First-principles data

wurtzite CdS, -1% [11-20] uniaxial strain / PBE+D3(BJ) / energy relative to the unstrained cell: 0.359 meV/atom / uniaxial stress, positive in tension: -0.390 GPa
Zr<sub>2</sub>CN (space group C2/m), -1.6% [010] uniaxial strain / LDA / longest distance from C to its first shell of neighbours: 2.333 Å / mean transverse strain: 0.370 %
intermetallic NaIn (space group C2/m) / PBE / shortest distance from In to another atom: 3.141 Å
intermetallic TiRuIrAl (space group P4mm), +3% uniaxial deformation along [001], cell otherwise fixed / PET-MAD-S 1.6 (machine-learned potential) / lowest optical phonon at the zone centre (negative if imaginary): 120.4 cm⁻¹
Ca<sub>4</sub>NSbBr<sub>2</sub> (space group I-4m2), under 3 GPa pressure / PBE0@PBE / calculated band gap: 2.86 eV
CdAg (space group Pm-3m), on the lattice of MgAg / PBE (remark: without LO-TO splitting) / highest zone-center phonon frequency: 137 cm-1
GeSi<sub>5</sub> (space group P3m1), -1% biaxial strain parallel to (0001) / HSE06@PBE / calculated band gap: 0.92 eV
Li<sub>3</sub>PS<sub>2</sub>Se<sub>2</sub> (space group Fmm2), -4.5% uniaxial deformation along [001], cell otherwise fixed / rSCAN / mean electron effective mass: 0.57 m_e